BaAg2HfSe4 in I222, #23, (001) surface plane, 12.8 Å film | DFT-HSE06 | calculated band gap: 2.13 eV